Calculated properties

r²SCAN+rVV10 with HSE06 band edges run on InOCl on WS2 (remark: this method failed a lab check: barrier for holes) finished: band offset VBM(WS2) − VBM(InOCl) = 2.84 eV